Simulation summary

InGaZnO4 with an amorphous structure, O atom (bonded to 2 Ga and 1 Zn; 3.70 Å from the defect) at interstitial H (charge +1; as a hydroxyl; nearest metals Ga at 2.4 Å, Ga at 2.5 Å, Zn at 2.7 Å, Ga at 3.0 Å and Ga at 3.1 Å) by r²SCAN (remark: such values missed their lab check; a learned potential made the glass) -> quadrupole coupling C_Q of ¹⁷O 5.48 MHz, field-gradient asymmetry η 0.45